U2C2Se [C2/c], (31-1) surface plane | r2SCAN+rVV10 | surface formation energy 1.18 J/m²
Ti3Rh2In3 [P-62m], (11-20) surface plane | r2SCAN meta-GGA | surface formation energy 1.62 J/m²
Zr4CuAl [I422], (310) surface | r2SCAN meta-GGA | surface formation energy 1.90 J/m²
Ag2SiSeS2 [Imm2], (010) surface plane | r2SCAN+rVV10 | surface formation energy 0.38 J/m²
Hf3Cu4Si2 [P-62m], (10-10) surface plane | DFT (PBEsol) | surface formation energy 2.37 J/m²
ThCr2Si2C [P4/mmm], (102) surface plane, no spin | DFT-LDA | surface formation energy 2.36 J/m²
B11 TiAu [P4/nmm], (111) surface | DFT (PBEsol) | surface formation energy 1.85 J/m²
ScAgIn [P-62m], (10-10) surface | r2SCAN meta-GGA | surface formation energy 1.12 J/m²
Mg2In2Te5 [P-3m1], (0001) surface | r2SCAN meta-GGA | surface formation energy 0.03 J/m²
Cu2ZnGeSeS3 [Cm], (021) surface plane | r2SCAN+rVV10 (remark: may be polar) | surface formation energy 0.70 J/m²
CuAl8Si7O28 [P1], (10-1) surface | r2SCAN meta-GGA | surface formation energy 1.01 J/m²
Rb2AgErCl6 [Fm-3m], (110) surface plane | r2SCAN+rVV10 | surface formation energy 0.30 J/m²
Nb2Co3Ge [P6_3/mmc], (0001) surface plane, no spin | DFT (PBEsol) | surface formation energy 2.47 J/m²
Mg3RhSn [Cmcm], (112) surface plane | r2SCAN meta-GGA | surface formation energy 1.00 J/m²
Ba2Si5N8 [Pmn2_1], (101) surface plane | r2SCAN+rVV10 (remark: perhaps lowered by a distortion) | surface formation energy 2.00 J/m²
Pd8Al [I4/mmm], (411) surface plane | r2SCAN meta-GGA | surface formation energy 1.67 J/m²
AgCd2AlSe4 [I-42m], (102) surface plane | r2SCAN+rVV10 | surface formation energy 0.53 J/m²
Zn2Sn2As3P [C2], (31-1) surface plane | r2SCAN meta-GGA (remark: may be polar) | surface formation energy 0.79 J/m²
Y2MgGe2 [P4/mbm], (201) surface plane | DFT (PBEsol) | surface formation energy 1.29 J/m²
V4GaN2 [Cmcm], (001) surface | r2SCAN meta-GGA | surface formation energy 2.03 J/m²
Ag2HgSiSeS3 [Cm], (001) surface plane | r2SCAN meta-GGA | surface formation energy 0.30 J/m²
PdGe32Si31 [P-43m], (111) surface plane | r2SCAN meta-GGA | surface formation energy 1.38 J/m²
AgCu2AsSe4 [I-42m], (213) surface plane | r2SCAN+rVV10 | surface formation energy 0.47 J/m²
Y5Sn4 [Pnma], (101) surface plane | r2SCAN meta-GGA | surface formation energy 1.00 J/m²
V2Cr3Si3 [Ibam], (130) surface | r2SCAN meta-GGA | surface formation energy 2.31 J/m²
Ba2SrTeO6 [Fm-3m], (100) surface | r2SCAN meta-GGA (remark: may be polar) | surface formation energy 1.07 J/m²
V4Ga2N [I41/amd], (101) surface | r2SCAN+rVV10 | surface formation energy 2.17 J/m²
Nb2W3Mo2 [R-3m], (10-11) surface | r2SCAN meta-GGA | surface formation energy 3.29 J/m²
ZrBi2 [Pnnm], (110) surface | r2SCAN meta-GGA | surface formation energy 0.73 J/m²
Gd11ScAl20O48 [F222], (001) surface | r2SCAN meta-GGA (remark: may be polar) | surface formation energy 2.06 J/m²
Ti11OsB24 [R-3m], (01-11) surface plane | r2SCAN meta-GGA | surface formation energy 2.89 J/m²
Al2Sn2O7 [C2/c], (021) surface plane | r2SCAN meta-GGA | surface formation energy 1.33 J/m²